A Ga dopant on a Cd site (Ga_Cd) (site 8 of 8) in Cd₈S₅Se₃ (Pm) (1 in every 16 substituted) was studied in RPBE, where its theoretical widest gap near the Fermi level equals 1.043 eV and its theoretical gap between filled and empty levels equals 0.000 eV. The (112̄0) face of NiAl (nickel monoaluminide) (R3̄m) (film 8.1 angstroms in thickness) was studied in PBE (remark: doubtful: it includes the strain energy of another functional's geometry), where its surface energy equals 1.72 J/m2. the Co₂Cu (100) surface (I4/mmm) (film 5.1 angstroms in thickness) was studied in PBE, where its net magnetic moment equals 1.22 μB/atom. Within PBE, AlGaO₆Te (P4̄2₁m) is found to have a mean electron effective mass of 0.28 m_e. An As dopant on a S site (As_S) (next to 3 Cd and 1 Hg) in CdHgS₂ (R3m) (1 in every 14 substituted) was studied in PBE, where its theoretical gap between filled and empty levels equals 0.000 eV. nevskite (bismuth monoselenide) was studied in SCAN, where its theoretical gap between filled and empty levels equals 0.000 eV. HfS₆Zr₂ (C2/m) was studied in LDA, where its theoretical widest gap near the Fermi level equals 0.564 eV and its theoretical gap between filled and empty levels equals 0.564 eV. Within PBE, the (101) face of Bi₂O₂Se (bismuth oxyselenide) (I4/mmm) (film 11.1 angstroms in thickness) (remark: doubtful: it includes the strain energy of another functional's geometry) is found to have a surface energy of 0.55 J/m2. A neutral vacant Ti site (Va_Ti) in Co₃Ge₂SiTi₃ (P3) (27-atom cell, chemical potentials of the pure elements) was studied in PBEsol, where its formation energy equals 2.89 eV. Within PBE, a neutral vacant Mg site (Va_Mg) in MgO₄Zn₃ (Pm3̄m) (supercell of 32 atoms) (remark: doubtful: the moment doesn't fit the electron count, so bands are partly filled on this k-mesh) is found to have a net spin moment of the cell of 1.611 μB and a largest spin moment on one atom of 0.093 μB. the CdTe₃Zn₂ (112̄0) surface (P3m1) (film 4.3 angstroms in thickness) was studied in PBE+D3 (remark: doubtful: it includes the strain energy of another functional's geometry), where its surface energy equals 0.33 J/m2. Within r2SCAN+rVV10, a neutral C-on-N antisite in HfZrCN (R3m) (28-atom cell) is found to have a density of states within about 0.4 eV of the Fermi level of 0.213 states/eV per atom. Within PBE, ZnSiO₃ (zinc metasilicate) (R32) (remark: doubtful) is found to have a hole mass (harmonic mean over directions) of 1.335 m_e. As measured, bulk ZnSe (wurtzite, P63mc) has a band gap of 2.8 eV (300 K, direct). the 2H-zinc(II) selenide (112̄0) surface (film 4.0 angstroms in thickness) was studied in PBE0@PBE, where its theoretical band gap equals 4.49 eV. the AlCuRu₂ (100) surface (Pmn2₁) (film 8.6 angstroms in thickness) was studied in PBE, where its work function equals 4.91 eV. A slab model of the (101) surface of CoMo (slab thickness ca. 8 Å, Miller indices {111} in the underlying cubic lattice, Ni substitution at the outermost Co positions) was studied in PBE, where its density of states within about 0.2 eV of the Fermi level equals 0.904 states/eV per atom. The (11-20) surface of AgCrSeTe (R3m) (6.5 Å film) was studied in PBEsol, where its net magnetic moment equals 0.75 μB/atom. TiNbMo2 (Imm2) was studied in WC, where its density of states within about 0.2 eV of the Fermi level equals 0.841 states/eV per atom and its mean Fermi velocity equals 4.398 10⁵ m/s. Within PBE, the Pb₃SeSn₂Te₄ (100) surface (I4mm) (film 6.7 angstroms in thickness) is found to have an ionization energy of 4.23 eV. the NiRuSi₄ (101) surface (P4/mmm) (film 9.5 angstroms in thickness) was studied in MACE-MPA-0 (machine-learned potential), where its surface energy equals 1.15 J/m2. Ga substituting for Li in LiAl (I41/amd) (under -0.75% of biaxial strain in the (001) plane, 1 in 16) was studied in PET-OMat-S (machine-learned potential), where its substitution energy equals 0.72 eV. Within PBEsol, the (11-20) surface of In2AsSb (P3m1) (4.4 Å film) is found to have a surface energy of 0.37 J/m2. Pb substituting for In in InGa2AlO6 (R3) (1 in 4) was studied in PBEsol, where its lattice constant a equals 5.107 Å, its lattice constant c equals 13.68 Å, its mean distance from the doped site to its 6 nearest neighbours equals 2.309 Å and its change in volume per atom equals 1.483 %. Within PBE, a neutral vacant Ga site (Va_Ga) (site 3 of 3) in Al₂Ga₃N₆Sc (Cm) (supercell of 36 atoms) is found to have a mean outward shift of the defect site's first shell of neighbours of 0.233 Å and a largest shift of a host atom of 0.246 Å.